Computed values

Calculations on the reaction Mo(C6H6)2 → C12H11Mo* + H* (by C-H scission, on the surface's metal atoms) at a full inhibitor layer of aniline (bound by aniline → C6H6N* + ½ H2; 4.5 per nm²) on bare TiN(100) surface (supercell area of 1.78 nm²) with r2SCAN+rVV10 (remark: not checked against measurements; a spectator ligand has slipped on or left its metal; a structure isn't fully relaxed; other bonds change too) yield an adsorbed-product state energy with respect to the isolated reactants of 3.40 eV. Calculations on the H-transfer step from adsorbed Ru(CH₂CHCHCH₂)(CO)₃ to the Ru(0001) surface, Ru(CH₂CHCHCH₂)(CO)₃* → Ru(CH₂CHCHCH)(CO)₃* + H* with r2SCAN+rVV10//rev-vdW-DF2 (remark: the same calculation in rev-vdW-DF2 missed its lab check) yield a barrier height from the adsorbed reactant to the transition state of 0.30 eV and a transition-state energy relative to the gas-phase reactant of -4.58 eV.